DFT results

* hexagonal tantalum nitride (TaN) (P-6m2), manganese at the tantalum position (MnTa): optB86b-vdW on r²SCAN geometries (remark: not checked against measurements) solution energy of Mn relative to bulk Mn and bulk Ta 2.21 eV
* orthorhombic titanium disilicide (TiSi2) (Cmcm), vanadium at the silicon position, most stable of the symmetry-inequivalent sites, chemical-potential limits from the pure elements or the onset of spontaneous vacancies, other compounds neglected: optB86b-vdW on r²SCAN geometries (remark: not checked against measurements) V impurity formation energy in the Ti-rich limit, referenced to bulk V -0.20 eV, V impurity formation energy in the Si-rich limit, referenced to bulk V 0.64 eV